At the rev-vdW-DF2 level, GaB₃N₂P₂ (P3m1) shows a calculated smallest direct gap of 0.818 eV.